Calculated properties

Compound; Space group; Theory; L* (CIELAB colour); CIE a*; b*; Chroma C*
tetragonal Ag2LaMg6; P4/mmm, tetragonal; DFT (r2SCAN); 90; -1; -3; 3
hexagonal Ga6La2Ni3; P-62m, hexagonal; DFT (r2SCAN); 73; 6; -3; 7
cubic BRh3Zr; Pm-3m, cubic; DFT (r2SCAN); 74; 4; -14; 15
tetragonal CoRuScZr; P4mm, tetragonal; DFT (r2SCAN); 75; 0.00; -3; 3
monoclinic AuGe2Pd; P2_1/m, monoclinic; DFT (r2SCAN); 85; 0.00; 3; 3
Zr3TaTe8; R-3m; r²SCAN+rVV10; 58; 11; 1; 12
orthorhombic B7La2Re3; Pcca, orthorhombic; DFT (r2SCAN); 76; 2; 2; 3
trigonal Hf2N; P-3m1, trigonal; DFT (r2SCAN); 71; -1; 2; 2